Computed values

With one-shot HSE06 on r2SCAN+rVV10 orbitals and geometries, we obtain for an unsupported 3-cation-layer HfO2 (001) slab cleaved from the tetragonal P42/nmc phase (symmetry-restricted bare slab, Miller indices for a 3.6 × 3.6 × 5.2 Å cell) (remark: not checked against measurements; keeps its phase only while its symmetry is held; the k-mesh can miss a band edge) an ionisation energy (mean of both faces) of 8.46 eV, an electron affinity E_vac − E_C (avg. of both sides) of 2.90 eV and a calculated band gap (counting any surface states) of 5.6 eV.

With one-shot HSE06 on r2SCAN+rVV10 orbitals and geometries, we obtain for an isolated slab with 6 metal-atom layers built from bulk antipolar Pbca ZrO2 in the (100) orientation (1 adsorbed HF per face per 27 Å² surface unit cell, indices based on a 10.1 × 5.3 × 5.1 Å unit cell) (remark: this method missed its lab check; sensitive to the arrangement of H; the k-mesh can miss a band edge) an ionization energy from the bulk VBM averaged over both surfaces of 9.07 eV.

With r2SCAN+rVV10, we obtain for a freestanding (111)-oriented Hf0.5Zr0.5O2 thin film 2 cation layers thick, cut from the ferroelectric orthorhombic Pca2_1 phase (c as the polar axis, Hf and Zr alternating plane by plane, 1 by 2 supercell of area 91 Å² with 1 O²⁻ shifted to its positive face from its negative face) (remark: not checked against measurements; it may have no barrier to the lower form; only metastable; the k-mesh can miss a band edge) an IE (positive polar face) of 6.59 eV, an ionization energy (IE) at the face with negative polarization charge of 6.18 eV, a P+ surface electron affinity of 3.64 eV, an E_ea (negatively polarised face) of 3.23 eV and a calculated band gap (counting any surface states) of 3.0 eV.